Formula  Symmetry  Case  Functional  Density of states within about 0.4 eV of the Fermi energy [states/eV per atom]
Sc3SeS2  #71  Vac_{Se}×, 30-atom host supercell  PBEsol  0.553
Hf3Cu  #123  Ti_{Hf} (13-fold site), substitution level 1/24  r²SCAN  0.875